{"compound": "LuFe7(PO4)8", "space_group": "#1", "method": "r2SCAN+U", "remark": "the magnetic order is undecided", "magnetic moment per atom [μB per atom]": 0.10}
{"compound": "Li4CuAgGe2", "space_group": "R-3m", "method": "r2SCAN+rVV10", "magnetic moment per atom [μB per atom]": 0.00}
{"compound": "Sr2LuBiO6", "space_group": "P21/c", "method": "r2SCAN+rVV10", "magnetic moment per atom [μB per atom]": 0.00}
{"compound": "La3WSi6O18", "space_group": "P3", "method": "DFT-r2SCAN", "remark": "the magnetic order is undecided", "magnetic moment per atom [μB per atom]": 0.11}
{"compound": "C3As4", "space_group": "#215", "method": "DFT-r2SCAN", "magnetic moment per atom [μB per atom]": 0.00}
{"compound": "Ge2As2Se5", "space_group": "#164", "method": "optB86b-vdW", "magnetic moment per atom [μB per atom]": 0.00}
{"compound": "CeIr2B", "space_group": "#141", "method": "DFT-r2SCAN", "magnetic moment per atom [μB per atom]": 0.14}
{"compound": "HgIn3", "space_group": "P63/mmc", "method": "r2SCAN+rVV10", "magnetic moment per atom [μB per atom]": 0.00}
{"compound": "Mg2SnGeP4", "space_group": "#82", "method": "r2SCANh", "magnetic moment per atom [μB per atom]": 0.00}
{"compound": "LuOs3B2", "space_group": "#191", "method": "DFT-r2SCAN", "magnetic moment per atom [μB per atom]": 0.00}
{"compound": "MoOF3", "space_group": "#44", "method": "HSE06+D3", "magnetic moment per atom [μB per atom]": 0.00}
{"compound": "Tm3HfN4", "space_group": "#65", "method": "DFT-r2SCAN", "remark": "4f moments left out", "magnetic moment per atom [μB per atom]": 0.00}
{"compound": "Cr5Si", "space_group": "P-3m1", "method": "DFT-PBEsol", "magnetic moment per atom [μB per atom]": 0.00}
{"compound": "CdZn7In8P8S8", "space_group": "#1", "method": "DFT-HSE06", "magnetic moment per atom [μB per atom]": 0.00}
{"compound": "AlTi3N2", "space_group": "P63/mmc", "method": "DFT-r2SCAN", "magnetic moment per atom [μB per atom]": 0.00}
{"compound": "MgWO4", "space_group": "#65", "method": "DFT-r2SCAN", "magnetic moment per atom [μB per atom]": 0.00}